Cu<sub>2</sub>Ga<sub>4</sub>La<sub>3</sub> [Cm, #8] by r2SCAN → ħω_p 2.13 eV, √⟨v_F²⟩ 2.77 ×10⁵ m/s, ρ<sub>0λ</sub> product 35.5 ×10⁻¹⁶ Ω m², minimum plasma frequency 1.89 eV, ω<sub>p</sub>,max 2.30 eV, product of resistivity and electron mean free path along the most favourable axis 31.0 ×10⁻¹⁶ Ω m²
MnMo6Te6 [C2/m] by r2SCAN+rVV10 → ħω_p 1.73 eV, √⟨v_F²⟩ 4.91 ×10⁵ m/s, ρ<sub>0λ</sub> product 88.6 ×10⁻¹⁶ Ω m², minimum plasma frequency 0.36 eV, ω<sub>p</sub>,max 2.87 eV, product of resistivity and electron mean free path along the most favourable axis 34.3 ×10⁻¹⁶ Ω m²